Computed values

Within HSE06, SrRu2S4O2 in C2 (+2% (001) biaxial strain) is found to have a calculated band gap of 0.00 eV. Within GLLB-SC, rhombohedral KNbO3 in R3m (+1% biaxial strain in the (10-10) plane, other dimensions held) is found to have a calculated smallest direct gap of 5.439 eV.